Calculated properties

an Au2 Pd5 Zn2(010) slab in C2/m (thickness t = 7.9 Å) was studied in r2SCAN, where its work function equals 4.88 eV.
Within r2SCAN, a C1 Zr3(112̄0) slab in R3̄m (thickness t = 6.5 Å) is found to have a work function of 3.07 eV.
A neutral Li vacancy in LiCu3MnSe4 in P-43m (36-atom cell) was studied in HISS, where its net spin moment of the cell equals 11 μB and its largest spin moment on one atom equals 4.117 μB.
Within HSE06, neutral Vac(Ge) (next to 2 S and 4 Te) in Ge3 S1 Sn3 Te5 in P1 (supercell size: 24 atoms) is found to have a calculated widest gap near the Fermi level of 0.435 eV and a calculated gap between filled and empty levels of 0.000 eV.
Within r2SCAN-L, Au2 Pd5 V1 in I4/mmm is found to have a density of states within about 0.2 eV of the Fermi level of 0.724 states/eV per atom.
a copper aluminum diselenide(112̄0) slab in R3m (thickness t = 5.9 Å) was studied in PBEsol, where its ionization energy equals 5.06 eV.
Within HSE12, S(Se) in Cd2 Ge1 Se4 in I4̄ (1 of 20 replaced) is found to have a calculated widest gap near the Fermi level of 2.226 eV and a calculated gap between filled and empty levels of 2.226 eV.
Within HSE06, a (100) film of BaMgGa3 (about 14 Å thick, with Al for the outermost Ga) is found to have a work function of 3.49 eV.
Within HSE06, an Al1 Cs1 Te2(100) slab in C2/c (thickness t = 11.1 Å) is found to have a mean distance to the nearest neighbour of 2.901 Å, a distance between the film's outermost nuclei of 10.40 Å and a shortest distance between two atoms of 2.598 Å.
Within HSE06, Fe(Cu) (site 3 of 3) in Cu2 Ir1 Mg3 in P3̄m1 (1 of 12 replaced) is found to have a substitution energy of 0.67 eV.
half-Heusler TiRhSb was studied in r2SCAN, where its hole mass (harmonic mean over directions) equals 0.645 m_e.
Within PBEsol, Zr(Sc) in Cr1 Mg1 S4 Sc1 in Imma (1 of 4 replaced) (remark: doubtful: the moment doesn't fit the electron count, so bands are partly filled on this k-mesh) is found to have a calculated widest gap near the Fermi level of 0.507 eV and a calculated gap between filled and empty levels of 0.000 eV.
Within TASK, a Be2 Mg1 Se3(010) slab in Cc (thickness t = 5.8 Å) is found to have an electron affinity of 2.11 eV.
Neutral Nᵢ in C1 Fe1 Hf1 Ru2 in P4/mmm (supercell size: 30 atoms) was studied in r2SCAN, where its density of states within about 0.4 eV of the Fermi level equals 0.465 states/eV per atom.
Within MACE-MPA-0 (machine-learned potential), Co1 Fe1 Ni10 in C2/m is found to have a bulk modulus of 212 GPa.
Ta(Sc) in Ag3 Al2 Sc1 in P6₃/mmc (1 of 6 replaced) was studied in PBEsol, where its density of states within about 0.4 eV of the Fermi level equals 0.436 states/eV per atom.
Within HSE06, neutral Br(Cl) in As1 Br2 Cl1 Sr3 in P4/mmm (supercell size: 28 atoms) is found to have a calculated widest gap near the Fermi level of 2.290 eV and a calculated gap between filled and empty levels of 2.290 eV.
a Cr1 Mo1 Ta4(110) slab in P4/mmm (thickness t = 4.5 Å) was studied in r2SCAN, where its surface energy equals 2.79 J/m².
an Al1 Ni4(001) slab in Imma (thickness t = 11.9 Å) was studied in MACE-MPA-0 (machine-learned potential), where its surface energy equals 2.53 J/m².
Te(P) (site 2 of 6) in As2 Mo3 P6 W1 in Cm (1 of 18 replaced) was studied in SOGGA (remark: doubtful: it includes the strain energy of another functional's geometry), where its substitution energy equals 2.39 eV.
Within GAM, Rh(Ni) in nickel germanate in Fd3̄m (1 of 8 replaced) (remark: doubtful: the moment doesn't fit the electron count, so bands are partly filled on this k-mesh) is found to have a net spin moment of the cell of 14.28 μB and a largest spin moment on one atom of 1.513 μB.
Within LDA, Ba1 Ge1 Rh1 Sr1 in R3m is found to have a density of states within about 0.4 eV of the Fermi level of 0.934 states/eV per atom.
Within LDA, Al(Zn) (site 2 of 5) in Mg1 Te6 Zn5 in P3m1 (1 of 15 replaced) (remark: doubtful) is found to have a calculated widest gap near the Fermi level of 0.929 eV.
Within HSE06, neutral Vac(S) in Cd1 Hg1 S2 in I4̄2d (32-atom host supercell, chemical potentials taken from the elemental phases) (remark: doubtful: it includes the strain energy of another functional's geometry) is found to have a formation energy of 1.89 eV.